hexagonal close-packed Os (10-10) on zircon-type NbBO<sub>4</sub> (110) was studied in r²SCAN+rVV10, where its shortest interatomic distance across the interface equals 2.05 Å and its interface dipole potential step ΔV equals -1.28 eV.

hexagonal WN (0001) on rhombohedral MoS<sub>2</sub> (0001) was studied in r²SCAN+rVV10 (remark: this method failed a lab check: work of separation), where its work of separation W<sub>sep</sub> equals 1.45 J/m².